crystal	symmetry	case	method	remark	result
2×1-reconstructed Si(100) with both atoms of each dimer terminated by one H apiece	-	reaction Si-H* + AsH3 → Si-AsH2* + H2, 1.18 nm² cell	rev-vdW-DF2//r2SCAN+rVV10	r2SCAN+rVV10 missed its lab check on barriers	activation barrier from the adsorbed state 1.90 eV; saddle-point energy relative to the isolated reactants 1.70 eV
a bilayer of α-In2Se3 (fourfold side down) on α-In2Se3 (fourfold side up) sliding from AcBbA BcCaB to AcBbA CaAbC stacking	-	at -1% biaxial strain, sites lettered from the bottom, anions in capitals	r2SCAN+rVV10	not checked against measurements; a layer's own planes slip at some shifts, so it may keep its form only by symmetry	shear DW energy (FK model) 0.646 eV/nm; FK-model line energy of a tensile stacking boundary 1.201 eV/nm; FK-model width of a tensile domain boundary 7.02 nm
a-Si₂N₂O (1.7 NH₂ nm⁻², 3.4 OH nm⁻², 3.4 NH nm⁻²)	-	etch step (*NH)2(*O)Si(OH) + HCl(g) → (*NH)(*O)SiCl(OH) + *NH2 (HCl breaking the Si-N back bond), at the Si that starts bonded to O at 1.62, O at 1.66, N at 1.70 and N at 1.73 Å, whose 1.73 Å bond breaks, 1.18 nm² cell	r2SCAN+rVV10	this method missed its lab check on barriers; a higher saddle may lie on the way; its edge-sharing tetrahedra may be unusually reactive; one patch of a glass that a learned potential made; one site of one small amorphous model; the saddle covers only a later part of the step; the saddle covers only part of the step; the surface is metastable, as it has a lower form	reverse barrier 0.69 eV
monoclinic HfO₂	P2₁/c	Sn-vacancy pair (SnHf–VO), on the O site with 3 Hf neighbours at a mean 2.08 Å, net spin 0 μB at charge 0 and 1 μB at charge -1	DD-r2SCAN	the host also self-traps holes; such values missed their lab check	spectral width of the emission at T = 0 K (h⁺ capture, initial q = -1) 0.45 eV
reaction RuOF₂(g) + e⁻ → RuF₂⁺(g) + O⁻(g) + e⁻	-	-	CCSD(T)//ωB97X-D3(BJ)	not checked against measurements; some of this molecule's thresholds have a large triples correction	0 K thermochemical limit for the reaction 13.37 eV
Mo	Im3̄m	free-standing 0.62 nm diameter [100] nanowire, 6 atoms per repeat	RPBE on rescaled r2SCAN geometries	not checked against measurements	per-atom excess energy E_exc vs. bulk (0 K) 1.714 eV per atom; excess energy per unit nominal surface area at 0 K 2.66 J/m^2
aqueous conversion of [Al(HSO3)(OH)(H2O)4]⁺ (octahedral, singlet, ligand bound by 1 O, protonated at O) to [Al(SO3)(H2O)5]⁺ (octahedral, singlet, ligand bound by 1 O)	-	balanced by liquid water; ligand, in any protonation state: sulfite	r2SCAN-D4/SMD//B3LYP-D4 with no outer waters	not checked against measurements	ΔG° at 25 °C -0.9 kJ/mol
amorphous InGaZnO₄	-	O atom (bonded to 5 Zn; 3.06 Å from the defect) at interstitial H (charge -1; as a hydroxyl; nearest metals Zn at 2.5 Å, Ga at 2.7 Å, Zn at 2.7 Å, In at 2.8 Å and Zn at 2.8 Å)	r2SCAN	such values missed their lab check; a learned potential made the glass; metals trap two of the electrons, and in HSE06 such forms are almost never as stable as charge +1; includes a lasting rearrangement of the glass	C_Q(¹⁷O) 1.74 MHz; ηQ 0.47
free pair of neutral technetium and antimony atoms	-	lowest electronic state found, the interaction energy over the bare nuclei's repulsion	scalar-relativistic r2SCAN	not checked against measurements	screening function φ(0.35 Å) 0.0946; screening function φ(0.4 Å) 0.0743; screening function φ(0.45 Å) 0.0601; screening function φ(0.5 Å) 0.0496; screening function φ(0.6 Å) 0.0341; screening function φ(0.7 Å) 0.0229
an extra Mg atom in amorphous Si2N2O	-	charge +2, Fermi level at mid-gap, mean over cells' lowest sites	HSE06 on r2SCAN geometries	not checked against measurements; a learned potential made the glass; the guest binds to a flaw of the glass in some cells	solution energy referenced to the isolated Mg atom -1.73 eV
gaseous Ti(NMe2)3⁻	-	triplet, anion of: tris(dimethylamido)titanium	B2GP-PLYP-D3(BJ)//ωB97X-D3(BJ)	the singlet is spin-contaminated, so the true gap may differ much; a ground state's spin is unsure	E(singlet) − E(triplet) 0.21 eV
self-trapped holes (a peroxide at charge +2) in amorphous In-Ga-Zn oxide (In:Ga:Zn = 1:3:6)	-	on atoms within a few Å of an O site at the top of the valence band, originally bonded to Zn at 1.96 Å, Zn at 1.96 Å, Zn at 2.02 Å, Zn at 2.04 Å	HSE06	a learned potential made the glass; not checked against measurements, and a related check on crystals missed; a single hole may be bound too weakly; one site in one model; a lower form of another sort isn't counted	correlation energy U including structural relaxation -0.96 eV
bare β-Ga2O3(010)	-	reaction Ga* + 3 HCOOH(g) → Ga vacancy holding 3 H + Ga(HCOO)3(g) at a top Ga atom (originally bonded to 3 O), 1.37 nm² cell	HSE06-D3(BJ)//r2SCAN+rVV10	r2SCAN+rVV10 missed its lab check on which materials etch; the surface is metastable, as it has a lower form	overall reaction energy per atom removed -3.23 eV
Ag in place of one Si atom in the top plane of the Si-terminated IrSi(011) surface	-	axes b < a < c	RPBE on rescaled rev-vdW-DF2 geometries	the same calculation in rev-vdW-DF2 missed its lab check on pure metals	substitution energy E_sub (Ag on the Si site, elemental solid reference states) 1.75 eV
NbSi₂	P6₂22	antisite disorder, long-range order parameter 0.90, where 1 is ordered and 0 random, atoms at rest, averaged over directions	r2SCAN + Kubo-Greenwood on PBEsol geometries	not checked against measurements	residual resistivity ρ0 153 uOhm cm
amorphous SiO2 with 4.1 OH per nm²	-	MoO2Cl2 adsorbed on a full inhibitor layer of butylphosphonic acid (bound by BuPO3H2 + OH* → PC4H10O3* + H2O; 3.4 per nm²), less one molecule per cell,, 1.45 nm² cell, gas at 10 Pa	transition-state theory on rev-vdW-DF2//r2SCAN+rVV10	not checked against measurements; one patch of a glass that a learned potential made; the slab has a lower form; with estimated vibrations	log10 θ_mol,eq (fractional, non-reactive) at 400 °C -6.1